First-principles data

HSE06-D3(BJ)//r2SCAN+rVV10 run on hydrogen-terminated silicon (110) surface with one H atom on each topmost Si, aniline adsorbed, 1.25 nm² cell (remark: not checked against measurements) finished: molecular adsorption energy (negative if bound) = -0.57 eV